Q: What does r2SCAN+U give for tetragonal La2MoO5 (space group P4/m)?
A: The dE_g/dP is -17.2 meV/GPa, the calculated hydrostatic deformation potential of the gap (dE_g/dlnV) is 2.24 eV, the calculated V(∂E_g^dir/∂V) is 2.24 eV, the volume scaling exponent of the magnetic moment is 3.85 and the bulk modulus is 130 GPa.